Q: What does RPBE on r2SCAN geometries give for Cd on the Ni site in Ni2Al3 intermetallic (space group P-3m1, #164) (remark: not checked against measurements)?
A: The solution energy (against bulk Cd and bulk Ni) is 2.57 eV.

Task: estimate the PBE0-D3(BJ) on r2SCAN+rVV10 geometries result for one Ne atom in La2Si2O7 (amorphous) (at one cell's lowest site, centred 2.6 Å from the nearest atom of the undisturbed glass, closest contact Ne to O 2.61 Å) (remark: not checked against measurements; a learned potential made the glass; bonds of the glass change; counted from a lower form of the glass; a structure isn't fully relaxed).
Answer: solution energy (from the free gas, negative if bound) 0.18 eV

Task: estimate the rev-vdW-DF2//r2SCAN+rVV10 result for the reaction La-O-H* + SiCl4 → La-O-SiCl3* + HCl (next cycle's ligand exchange; following O-H* + LaCp3 → O-La(C5H5)2* + CpH and then O-La(C5H5)2* + H2O → O-La(C5H5)(OH)* + CpH and then O-La(C5H5)(OH)* + H2O → O-La(OH)2* + CpH; the grafted La is bonded to two O and two OH of the surface) on α-cristobalite SiO2(101) surface with 4.9 single silanol groups/nm² (1.63 nm² cell) (remark: r2SCAN+rVV10 missed its lab check on barriers; a lower path may exist; the starting surface has a lower form).
Answer: activation barrier (from an intermediate) 0.49 eV, transition-state energy (relative to the separated reactants) -0.78 eV, reverse barrier (from an intermediate) 0.90 eV and overall barrier (largest rise from any state to a later one, desorption included) 0.76 eV

Q: What does DFT (r2SCAN) give for an O atom (neighbours Ga at 1.88 Å (which has 4 O), Zn at 1.94 Å (4 O), Zn at 2.05 Å (4 O), Zn at 2.27 Å (4 O); 2.79 Å from the defect) at an O vacancy (charge +2; the missing O was bonded to 4 Zn; nearest metals Zn at 2.1 Å, Zn at 2.6 Å, Zn at 2.7 Å, Zn at 2.8 Å and Zn at 3.4 Å) in amorphous Ga-Zn oxide (Ga:Zn = 1:5) (remark: not checked against measurements; a learned potential made the glass; without the cell's charged background, about 0.2 eV higher per unit of positive charge; with the core hole its sign may differ)?
A: The initial-state O 1s binding-energy shift (relative to its element's mean in the defect-free film) is 0.20 eV and the initial-state O 1s binding-energy shift (relative to the same atom without the defect) is 0.57 eV.

Task: estimate the DD-PBE0 on HSE06 geometries result for a complex of In on the Ga site and S on the O site in β-Ga2O3 (charge +1, spin 1/2, on the O site with 3 Ga at a mean 1.91 Å and the Ga site with 6 O at a mean 2.00 Å, about C1 symmetry, nucleus: Ga with 6 O at 1.92 to 2.06 Å, 3.17 Å from the atom with the most spin) (remark: this charge is never the stable one; the isotropic part lacks core polarization).
Answer: isotropic ⁶⁹Ga hyperfine coupling a -27.2 MHz and axial ⁶⁹Ga hyperfine coupling b (A∥ = a + 2b) -0.49 MHz

Task: estimate the DFT (r2SCAN) result for Si at the Σ13 (510)[001] symmetric tilt grain boundary in fcc Al (substituting for Al 1.5 Å from the boundary plane, one solute atom per 1.22 nm²) (remark: this method missed its lab check).
Answer: segregation energy from a substitutional site in bulk Al (negative if bound) -0.31 eV

Task: estimate the DFT (r2SCAN) result for W segregated to a substitutional site at the Σ5 (310)[001] STGB in fcc Cu (one W atom per 0.20 nm² of boundary, pulled along its normal at 0 K with the lateral lattice held, 40-site bicrystal 3.6 Å across at its narrowest with boundaries 12 Å apart, strain counted from the clean bicrystal's length, tension positive) (remark: not fully relaxed).
Answer: normal stress (at 20.25% strain) 14.3 GPa and normal stress (at 21% strain) 14.7 GPa

Task: estimate the optB88-vdW//rev-vdW-DF2 result for SiCl4* → SiCl3* + Cl* on the Si-terminated NbSi2(10-12) surface with 3.3 N(CH3)2/nm² preadsorbed (1.53 nm² cell) (remark: the same calculation in rev-vdW-DF2 missed its lab check on clean surfaces' barriers; the search may have missed a lower arrangement of the layer).
Answer: activation barrier from the adsorbed reactant 0.90 eV, energy of the transition state relative to the gas-phase reactant 0.27 eV and energy of the transition state less that on the clean surface, both relative to the gas 0.29 eV

Task: estimate the ωB97M-V/SMD//B3LYP-D4 result for Ge-Si bond oxidation in an aqueous medium with HO2⁻ as the oxidant (SiGe represented by a GeH2(SiH3)-SiH3 cluster) (4 further explicit waters, etchant at 1 mol/L, multistep oxidation) (remark: this method missed its lab check).
Answer: electronic energy of the product complex relative to the separated reactants -471.0 kJ/mol

Task: estimate the r2SCAN+rVV10//rev-vdW-DF2 result for the reaction Ru(CO)4* → Ru(CO)3* + CO* on Ru/Si-terminated CsCl-type RuSi(110) precovered with 16.5 Ru per nm² (0.97 nm² cell) (remark: the same calculation in rev-vdW-DF2 missed its lab check on clean surfaces' barriers; the program warned about an electronic state; an adsorbed state may be short-lived; it may split as it lands).
Answer: activation barrier from the adsorbed reactant 0.01 eV

Task: estimate the HSE06-D3//r2SCAN+rVV10 result for NH2 adsorbed on H-terminated 4H-SiC(000-1), with one H on each top C atom (coverage 1.02 per nm², reacted: NH3 (with H from the surface, unbound)) (remark: not checked against measurements; other products may be lower).
Answer: reactive adsorption energy from the gas (negative if exothermic) -0.65 eV

Q: What does optB88-vdW//rev-vdW-DF2 give for the reaction CF2C(OH)CHC(CF3)OH* → CF3C(O)CHC(CF2)OH* + H* on Al/Cu-terminated η2-CuAl(001) (axes b < c < a) (remark: the same calculation in rev-vdW-DF2 missed its lab check)?
A: The activation barrier from the adsorbed reactant is 0.69 eV and the energy of the transition state relative to the gas-phase reactant is -1.90 eV.

Q: What does hybrid DFT (HSE06) give for the V_N + 2H defect close to the Al2O3/Al0.25Ga0.75N(0001) interface (1.5 Å into the Al0.25Ga0.75N from interface 1, the Ga face, (0001), of Al0.25Ga0.75N against Al2O3) (remark: one site in one model; the defect moves or rebonds away from this site; includes a wider rearrangement of the stack; a lower state of another sort isn't counted; an unsure charge correction; its depth differs with its charge; not checked against measurements)?
A: The binding energy (positive if bound) relative to 2 separate atoms of interstitial H 5.0 Å into the Al0.25Ga0.75N (Fermi level at mid-gap of Al0.25Ga0.75N) is 1.51 eV.

Task: estimate the rev-vdW-DF2 result for the reaction chd* → cyclo[CH2CHCHCHCHCH]* + H* on Mo(110) precovered with 2.9 (CH3)3CN per nm² (1.75 nm² cell, chd: 1,3-cyclohexadiene) (remark: this method missed its lab check on clean surfaces' barriers; the clean surface's cell may differ in width).
Answer: energy of the transition state less that on the clean surface, both relative to the gas 1.34 eV

Task: estimate the hybrid DFT (HSE06) result for Ni on the Ti site in rutile TiO2 (charge -2, spin 1, about D2h symmetry, nucleus: Ti with 6 O at 1.87 to 2.01 Å, 2.9 Å from the atom with the most spin, mean of 2 alike).
Answer: net spin on the atom (in its Voronoi cell) 0.000 electrons and net d spin on the atom (in its PAW sphere) -0.001 electrons

Q: What does PBEsol on r2SCAN+rVV10 geometries give for an unsupported 6-cation-layer (100) slab cleaved from ferroelectric o-Hf0.5Zr0.5O2 (Pca21) (polar axis c, Hf and Zr in alternate planes, with 1 × (O replaced by 2 F) on each face per 26 Å² cell) (remark: not checked against measurements; the bare film is only metastable)?
A: The energy change from the bare film (per O replaced by 2 F, taking up HF and giving off H2O, negative if favorable) is -2.447 eV.

Task: estimate the B3LYP-D4/C-PCM result for the first intermediate in the aqueous cleavage of the Sc-O bond of Sc(OH)2(H2O)-OSi(OH)3 (a cluster model of a silicate of Sc) by HF2⁻ (3 further explicit waters, etchant at 1 mol/L, a path on which the metal first binds the new group; at this point: with the bond whole and a new group other than water on the metal).
Answer: Sc-O distance (bond to the leaving group) 2.077 Å, Sc-F distance (new bond) 1.962 Å and angle between the new bond and the bond to the leaving group 170 degrees

Q: What does r2SCAN ΔSCF on r2SCAN+rVV10 geometries give for a surface W atom (bonded to H and 10 W, and to C of the adsorbate; level with the adsorbate-free surface's top heavy atom; one of 2 alike) beside intact adsorbed (2,4-dimethylpentadienyl)(ethylcyclopentadienyl)ruthenium on bare W(110) (coverage 0.88 per nm²) (remark: its lab check passed, but had no case like this; partly dissociated, with a bond stretched by over 18%)?
A: The core-level W 4f7/2 binding energy (from the Fermi level, calibrated to one measured line) is 31.27 eV, the core-level W 4f7/2 binding-energy shift (relative to the substrate's own line) is -0.12 eV, the initial-state part of the W 4f7/2 shift (relative to the substrate's own line) is 0.02 eV and the final-state (screening) part of the W 4f7/2 shift (relative to the substrate's own line) is -0.14 eV.

Q: What does DFT (r2SCAN) give for an ordered alloy formed by replacing 1 out of every 8 As atoms with Se in gallium arsenide GaAs (space group F-43m, #216) (neutral Ga8As7Se cell of symmetry F-43m, in tension along [111], other stresses relaxed)?
A: The transverse strain (along [1-10], at 1% tensile strain) is -0.3 %, the transverse strain (along [1-10], at 2.5% tensile strain) is -0.6 %, the transverse strain (along [1-10], at 5% tensile strain) is -1.1 %, the transverse strain (along [1-10], at 7.5% tensile strain) is -1.5 %, the transverse strain (along [1-10], at 10% tensile strain) is -1.8 % and the transverse strain (along [1-10], at 12.5% tensile strain) is -2.0 %.

Q: What does r2SCAN ΔSCF give for the nearest metal to an H on metal at an O vacancy holding one H (charge +1) in amorphous 3:2:1 indium-gallium-zinc oxide (remark: not checked against measurements; a learned potential made the glass; some sites include a lasting rearrangement of the glass)?
A: The scatter (1σ) of the core-level Ga 2p binding-energy shift (over 13 sites where that is Ga) is 0.29 eV and the scatter (1σ) of the core-level In 3d binding-energy shift (over 10 sites where that is In) is 0.28 eV.

Q: What does r2SCAN+rVV10 give for the etch step (*Ge)(*GeH)2GeBr + HF(g) → (*Ge)(*GeH)GeBrF + *GeH2 (HF breaking the Ge-Ge chain bond) on H/Ge(110) at a coverage of one H on every top-layer Ge atom (1.36 nm² cell)?
A: The zero-point correction to the activation barrier (from the adsorbed state) is -0.15 eV, the zero-point correction to the transition-state energy (relative to the separated reactants) is -0.09 eV, the zero-point correction to the adsorption energy before reaction is 0.05 eV and the zero-point correction to the reaction energy (from the separated reactants to the product) is 0.01 eV.

Q: What does r2SCAN+rVV10 give for Zr at the coherently matched interface of an h-BN bilayer with Cu(111) (one solute atom per 0.66 nm², matched at 1:1 surface cells, rotated by 0°, BN strained by 0.7% and 0.7%) (remark: not checked against measurements; an idealized interface, with no sites tried inside the BN)?
A: The segregation energy from a substitutional site in bulk Cu (negative if bound) (most stable site) is -0.59 eV.

Task: estimate the DD-PBE0 on HSE06 geometries result for a complex of P on the Si site and P on the Si site in zircon-type ZrSiO4 (charge +1, spin 1/2, about Cs symmetry, nucleus: Zr with 8 O at 2.18 to 2.37 Å, with the most spin) (remark: this charge is never the stable one).
Answer: net spin on the atom (in its Voronoi cell) 0.728 electrons

Task: estimate the rev-vdW-DF2 result for CF3C(O)2CHC(CF3)O adsorbed on Ir(100).
Answer: net Bader charge on the adsorbate -1.55 e, work function change on adsorption (one adsorbate per 1.86 nm²) 0.28 eV and highest harmonic wavenumber of the adsorbate 2998 cm-1